{"compound": "orthorhombic BaCu2Al3", "space_group": "Cmcm", "system": "Au_Cu defect, site fraction 1/8", "method": "r2SCAN meta-GGA", "unit cell dimension a [angstrom]": 10.91, "cell length b [angstrom]": 8.158, "lattice constant c [angstrom]": 5.226, "avg. dopant–NN distance (8 neighbors) [angstrom]": 2.640, "lattice volume change on a per-atom basis [%]": 1.639}
{"compound": "orthorhombic Pd5Cu2Sb", "space_group": "Fmmm", "system": "Ga_Sb defect, site fraction 1/4", "method": "r2SCAN meta-GGA", "unit cell dimension a [angstrom]": 9.156, "cell length b [angstrom]": 9.154, "lattice constant c [angstrom]": 11.36, "avg. dopant–NN distance (10 neighbors) [angstrom]": 2.644, "lattice volume change on a per-atom basis [%]": -1.388}
{"compound": "Sr5Pd2Sn", "space_group": "Fmmm", "system": "neutral Sn interstitial, 32-atom cell, from the pure elements", "method": "HSE06 hybrid DFT", "remark": "doubtful: it includes the strain energy of another functional's geometry", "energy of formation [eV]": -0.44}
{"compound": "rhombohedral VRuTe3", "space_group": "R-3", "method": "GGA-PBEsol", "magnetic moment per atom [μB per atom]": 0.30}
{"compound": "rhombohedral BiSb2Te4", "space_group": "R-3m", "method": "r2SCAN+D3(BJ)", "mean atomic volume [Å³ per atom]": 32.8}
{"compound": "rhombohedral NiIn2GeO6", "space_group": "R3", "system": "Fe_Ge defect, site fraction 1/4", "method": "r2SCAN meta-GGA", "total magnetization of the cell [Bohr magnetons]": 12, "maximum atom-resolved spin moment [Bohr magnetons]": 3.741}
{"compound": "tetragonal TiMo5Al2", "space_group": "P-4m2", "system": "Al_Ti^0 defect, simulation box of 32 atoms", "method": "GGA-PBEsol", "D(E) averaged from about 0.4 eV below to about 0.4 eV above EF [states/eV per atom]": 0.614}
{"compound": "Fe8Pt", "space_group": "I4/mmm", "method": "EAM (force field)", "mean atomic volume [Å³ per atom]": 11.6}